Simulation summary

PET-OMat-S+D3(BJ) (machine-learned potential) predicts that HfZr3S8 (space group C2/m) (shear strain of +5.4% between the [010] and [100] directions) has an energy relative to the unstrained cell of 3.543 meV/atom and a shear stress of 0.921 GPa.
PET-OMAD-S (machine-learned potential) predicts that AgIn5 (space group P4/mmm) has a bulk modulus of 46 GPa.
r2SCAN meta-GGA predicts that ZrTiCo2 (space group Fm-3m) (-2.4% biaxial strain in the (111) plane) has a density of states within about 0.2 eV of the Fermi level of 0.597 states/eV per atom, a mean Fermi velocity of 3.375 10⁵ m/s, a spin polarisation near the Fermi level of 56.32 %, a largest spin moment on one atom of 1.392 μB, an energy relative to the unstrained cell of 13.29 meV/atom and a mean in-plane stress, positive in tension of -5.760 GPa.
Experimentally, Hf2Si (I4/mcm) has a formation enthalpy of -190 kJ/mol (298 K). PET-OMAD-S (machine-learned potential) gives Hf2Si (space group I4/mcm) a formation energy of -0.80 eV/atom.
SevenNet-l3i5 (machine-learned potential) gives CuAgGeS3 (space group Cm) a bulk modulus of 62 GPa.
DFT-LDA predicts that Ga4Al3P4As3 (space group Imm2) has a calculated smallest direct gap of 1.068 eV.
PET-OMat-S (machine-learned potential) gives filled skutterudite CaFe4Sb12 a formation energy of -0.15 eV/atom.
DFT (PBEsol) gives In3Ga4Sb3As4 (space group R3m) (at 3 GPa) a calculated band gap of 0.00 eV.
DFT (PBEsol) gives Pb2HgSn3S6 (space group C2/m) a volume of 24.3 Å³/atom.
PET-OMAD-S (machine-learned potential) predicts that NaBiTi2O6 (space group R3) ((0001) plane strained biaxially by +1.2%) has an energy relative to the unstrained cell of 3.218 meV/atom and a mean in-plane stress, positive in tension of 3.611 GPa.
DFT (PBEsol) gives CuH3NBr (space group P2_1) (remark: doubtful) a hole mass (harmonic mean over directions) of 1.806 m_e.
MACE-MPA-0 (machine-learned potential) predicts that Mo2IrCo (space group P4/mmm) has a formation energy of -0.11 eV/atom.
MACE-MPA-0 (machine-learned potential) gives Ga3Al2PSb4 (space group R3m) (-1.2% axial strain in the [11-20] direction) a volume of 28.0 Å³/atom.
HSE06 hybrid DFT predicts that fergusonite LuNbO4 ((001) plane strained biaxially by +4.5%) has an onset of strong absorption (10 per μm) of 5.902 eV, a reflectance at 589 nm of 13.31 %, a refractive index at 589 nm of 2.149, an extinction coefficient at 589 nm of 0.000, a refractive index at 193 nm of 3.165 and an extinction coefficient at 193 nm of 0.723.
HSE12 gives SrPb2SnTe4 (space group P4/mmm) (shear strain of +1.5% between the [110] and [001] directions) a calculated band gap of 1.07 eV.
r2SCAN meta-GGA predicts that Sc2MnCdC (space group P4/mmm) (remark: not the ground state; doubtful) has a density of states within about 0.2 eV of the Fermi level of 0.501 states/eV per atom, a shear modulus (Hill average) of 82.91 GPa, a Young's modulus (Hill average) of 204.8 GPa, an elastic constant C11 of 257.4 GPa, an elastic constant C12 of 20.98 GPa and an elastic constant C13 of 68.30 GPa.